We ran harmonic transition-state theory on RPBE//rev-vdW-DF2 on the Nb(CH₃O)₂* + H* -> Nb(CH₃O)* + CH₃OH* step on the Si-terminated NbSi₂(101̄2) slab (remark: a lower path, on which other bonds change too, may exist; only an estimate, as no saddle converged) and found that its base-10 logarithm of the per-site forward rate constant in s⁻¹ at 200 °C and unit coverages is -8.7, its base-10 logarithm of the per-site forward rate constant in s⁻¹ at 300 °C and unit coverages is -4.9, its base-10 logarithm of the per-site forward rate constant in s⁻¹ at 400 °C and unit coverages is -2.3 and its log10 of the site-normalized backward rate constant in s⁻¹ at unit coverages, 300 °C is 1.8.